DFT results

HSE06 run on RbPbCrCl6 (P312) finished: sizes of the largest moments within atomic spheres (Cr) = 2.77 μB